Computed values

DD-PBE0 on HSE06 geometries predicts that N_i–C_i in 4H-carborundum (P6_3mc) (4H polytype, charge 0, spin 1/2, about C1 symmetry, nucleus: Si with 4 C at 1.85 to 1.91 Å, 2.44 Å from the atom with the most spin, mean of 2 alike) (remark: this charge is never the stable one; the isotropic part lacks core polarization) has an isotropic ²⁹Si hyperfine coupling a of -43.7 MHz and an axial ²⁹Si hyperfine coupling b (A∥ = a + 2b) of -3.62 MHz.
PBEsol on HSE06 geometries gives Co_i–Ge_Si in diamond cubic elemental silicon (Fd-3m) (charge +1, spin 1, about C2v symmetry, nucleus: Si with 4 Si at 2.35 to 2.39 Å and 1 Co at 2.42 Å, 2.42 Å from the atom with the most spin, mean of 2 alike) (remark: the isotropic part lacks core polarization) an isotropic ²⁹Si hyperfine coupling a of -3.69 MHz and an axial ²⁹Si hyperfine coupling b (A∥ = a + 2b) of 2.09 MHz.
PBEsol on HSE06 geometries gives v_N–Ti_Si in β-trisilicon tetranitride (charge 0, spin 1/2, on the N site with 3 Si at a mean 1.73 Å, about Cs symmetry, nucleus: Si with 4 N at 1.71 to 1.74 Å, 3.17 Å from the atom with the most spin, mean of 2 alike) (remark: the isotropic part lacks core polarization) an isotropic ²⁹Si hyperfine coupling a of -9.33 MHz and an axial ²⁹Si hyperfine coupling b (A∥ = a + 2b) of -0.36 MHz.
DD-PBE0 on HSE06 geometries gives v_O–F_O in alpha-quartz silicon dioxide (P3_221) (charge 0, spin 1/2, about C1 symmetry, nucleus: Si with 3 O at 1.62 to 1.63 Å and 1 Si at 2.40 Å, 2.4 Å from the atom with the most spin) (remark: the isotropic part lacks core polarization) an isotropic ²⁹Si hyperfine coupling a of -244 MHz and an axial ²⁹Si hyperfine coupling b (A∥ = a + 2b) of -12.2 MHz.